Simulation summary

r²SCAN gives Ca5Pd2Tl (space group I4/mcm) an atomic volume of 28.1 A^3/atom.
r²SCAN predicts that calcium oxide has an E_f of -3.22 eV atom⁻¹. When it is measured, the formation enthalpy is -635.09 kJ/mol.
Our DFT code (LDA) gives CH3 bound to the +1.2%-strained (111) surface of silicon (remark: counted from the hydrogen-terminated face) an induced surface stress of 0.220 N/m.
r²SCAN predicts that BHMg (space group R-3m) has a mass density of 2.01 g/cm3, a cohesive energy of 3.51 eV atom⁻¹ and a density of states at the Fermi energy of 0.181 per eV per atom.
HSE06 predicts that CaCsF7Hf (space group Imma) has a calculated Eg (direct) of 7.70 eV.
B3LYP-D3(BJ) saddle energies with OrbMol vibrations in Eyring rates predicts that HF with O=C(O)C(F)(F)C(F)(F)F at 235 °C and 20000 Pa (remark: the pressure is the additive's, beside 1,000 Pa of HF) has a fraction of the nitride etch rate due to the additive of 0.99, a log₁₀[ER_nitride/(nm/min)] of -0.97 and a log₁₀ of the nitride selectivity S_nitride of 5.04.
PBEsol rigid separation predicts that the ZrN/HfO2 (1.8 nm)/SiO2 (0.7 nm) gate stack with 1 Zr in the cap plane, 3 vacancies in the oxygen plane, 4 vacancies in the contact plane and 2 C in the second plane has a separation work of 9.14 J m⁻².
Quantum ESPRESSO (PBE, charged gate) gives Cl|Si1Ge1Si2|F at +2% strain with 25×10¹² electrons per cm² a Stark shift of the band gap of 32 meV, a VG of 1.55 V and a capacitance-equivalent thickness (CET) of 1.57 nm.
VASP (PBEsol, Makov-Payne) gives 3-fold VO beside the dopant in Al-doped polar HfO2 with Δμ(O) = −3 eV a first-electron lattice relaxation energy E_rel of 1.03 eV, an effective correlation energy U of 0.172 eV and an E_bind of 1.19 eV.
PBE gives φ-AgIn2 (space group I4/mcm) a mass density of 8.00 g/cm3, a formation energy ΔEcp relative to the most competing phases of -18 meV per atom, a cohesive energy of 2.42 eV atom⁻¹ and a density of states at the Fermi energy of 0.41 per eV per atom.
PET-MAD, by classical dynamics predicts that lanarkite-type dilead molybdate (element: O, temperature: 1200, vacancies: 2) (remark: an upper limit) has a log₁₀ D*(O) (value or upper bound, 1200 K, 2% O vacancies, uMLIP MD) of -7.90 cm²/s and a log₁₀ O-ion conductivity (or upper bound) at 1200 K with 2% O vacancies from MD with a universal interatomic potential of -2.61 S/cm.
Our DFT code (PBEsol) predicts that Si: silicon with 1 As and 3 Si added, in charge state +2, structure 98cc52 has a relative energy (starting structure = 0) of 0.35 eV.
r²SCAN gives Be2GeRh3 (space group P-3m1) an E_f of -0.68 eV atom⁻¹.
r²SCAN predicts that Ni2Pa3B2N3 (space group I4/mmm) has a mass density of 11.73 g/cm3, a formation energy ΔEcp relative to the most competing phases of 9 meV per atom, a cohesive energy of 6.76 eV atom⁻¹ and a density of states at the Fermi energy of 0.46 per eV per atom.
optB86b-vdW gives GaAlPSe (space group P-3m1) an atomic volume of 22.8 A^3/atom.
PBE gives Cl–Si–O–Si(O)–OCH3 dimers a destabilization energy from strain and crowding of 0.58 eV per dimer and an IP of 4.50 eV.